Calculated properties

When the SiH₃SiHSiH₃ adsorbate on a Ni/Si-terminated NiSi(010) slab (bulk axes b < a < c) is calculated with rev-vdW-DF2 (remark: the surface itself rearranges; an adsorbate has partly split; some starts fell apart, so it may be short-lived), the net adsorbate charge (Bader partitioning of the electron density) is 0.15 e and the ΔΦ_ads at an area of 1.16 nm² per adsorbate is -0.22 eV.
We ran LC-ωPBE-D3(BJ)/SMD//B3LYP-D4 on GeH(GeH₃)(OH)-GeH₃ as a germanium cluster model, Ge-Ge bond oxidized by H₂O₂(aq) with HF(aq) (3 additional explicit water molecules, 1 M preassociated etchant, stepwise oxidation) (remark: this method missed its lab check; no saddle was found, so a constrained structure stands in for it) and found that its Gibbs free energy difference ΔG at 25 °C of transition state 1 (Ge-O formation accompanied by H transfer) with respect to the sum of the isolated reactants is 55.4 kJ mol⁻¹.
When a Sr_Al center in ordered In₀.₂₅Al₀.₇₅As (P4̄3m, #215) (alloy with ordered site occupancies) is calculated with r2SCAN, the Bader charge of the Sr atom in charge state -1 is 1.41 e.
We ran r²SCAN+rVV10 on the etch step *TaF + *F → TaF2(g) (the Ta is an adatom, and takes F from the terrace) on Ta(110) with a terrace F coverage of 3.3 nm⁻² (1.23 nm² slab cell) and found that its tantalum-fluorine distance in the transition-state geometry, for the bond that forms is 2.68 Å, its Ta-F distance at the transition state, a bond that the reaction breaks, shorter of two is 2.26 Å, its r‡(Ta-F), longer of two cleaved bonds is 4.00 Å and its lower bound on the imaginary-mode wavenumber of the transition state is 104 cm-1.